Calculated properties

| crystal | system | functional | remark | Hf 4f core-level shift relative to the same atom in the defect-free structure [eV] |
|---|---|---|---|---|
| monoclinic HfO2(001) on amorphous SiO2 | Hf atom (bonded to 6 O at 1.92 to 2.20 Å; 5.3 Å from the defect's centre; 1.2 Å into the monoclinic HfO2 from the interface) at interstitial H (charge +1; 1.5 Å into the amorphous SiO2 from the interface) in a stack | HSE06 ΔSCF | atoms' shifts narrowly missed their lab check; one small model of the interface; the frozen core made Hf's shifts 21% too large in test molecules | 0.24 |